DFT results

a (10-11) grain boundary in Ru with S for its roomy atom / r2SCAN meta-GGA / E_seg per defect -0.56 eV / grain boundary energy (GBE) -0.11 J m⁻² / grain boundary expansion 1.21 Å
a Σ7(123) grain boundary in Ir with Cl for its tight atom / HSE06 (our DFT code, on a learned potential's structure, coarse mesh) / E_seg per defect -2.23 eV / grain boundary energy (GBE) 0.48 J m⁻²
B-for-Si substitution in layer 2 of a-Ti0.50Si0.50/Si interface sample 16 (site 2, NN: 1 Ti + 3 Si) / HSE06+SOC / impurity segregation energy from the bulk -0.72 eV / electron barrier height shift 0.117 eV
Si migration via O-Si⁴⁺-O at the Si(110)/SiO2 interface (model D, around site 29, Si-O-Si angles 158° and 144°) / r²SCAN (CP2K, on a learned potential's structure) / migration energy 0.36 eV
a Σ11(113) grain boundary in Mo with C in hole 2 / r²SCAN (VASP, on a learned potential's structure, cutoff ev: 450, mesh ang: 32, semicore: True) / E_seg per defect -1.98 eV / grain boundary energy (GBE) 1.09 J m⁻²
Si hopping along B(for Si⁰)-Si²⁺-O at a Si(001)/SiO2 interface, model A (entry 24: Si-Si 2.32 Å, Si-O-Si 139°) / r²SCAN (VASP, on a learned potential's structure, mesh: 2) / final-state energy relative to the initial state of the hop -0.810 eV
Ga_Si defect coordinated to 1 Ge and 3 Si at site 1 in plane 2 of Si0.5Ge0.5/a-Ti0.62(Si,Ge)0.38 junction sample 3 / a tunnelling model on HSE06+SOC / log₁₀ of contact resistivity ρc in Ω-cm² -9.02
atomic oxygen on a -2% strained Ag(111) surface / the mean of r²SCAN and BEEF-vdW / adsorption energy of oxygen at a coverage of 1/4 ML -0.24 eV / adsorption energy of oxygen on increasing the coverage from 1/4 to 1/2 ML 0.71 eV / differential Ead of O (θ from 1/2 to 1 ML) 1.69 eV / work function shift at 1/4 ML coverage 1.37 eV / surface-normal vibrational wavenumber of O at 1/4 ML 386 cm⁻¹ / layer inversion energy for the two outermost layers under adsorbed oxygen 0.00 eV/atom